Computed values

Formula; System; Method; Remark; Transition level above valence band of 4H-SiC (+2/+1) [eV]
C dangling bond (backed by three Si, a C adatom over a second-layer C) with added SH near the interface of SiO2 on the polar faces of 4H-SiC; d = 0.4 Å into a-SiO₂ from interface 1, 4H-SiC(0001) Si face / a-SiO₂; DFT-r2SCAN; "one site in one model; a lower structure may be missing; the passivant also bonds to other atoms; the defect moves or rebonds away from this site; the same calculation in HSE06 missed its lab check"; 0.31